Simulation summary

RPBE ΔSCF on r²SCAN+rVV10 geometries gives a surface Co atom (bonded to 9 Co, and to C of the adsorbate; 0.1 Å above the adsorbate-free surface's top heavy atom; one of 2 alike) beside reacted AlEt3 (split into C4H10Al (on Co) and C2H5 (on Co)) on adsorbate-free Co (0001) facet (θ = 1.19 nm⁻²) (remark: its lab check passed, but had no case like this; its calibration, in a metal, may not carry over; other products may be lower; about the mean of a spin-split line) a binding energy of the Co 2p3/2 photoemission line (zero at the Fermi level, calibrated using one measured line) of 778.18 eV.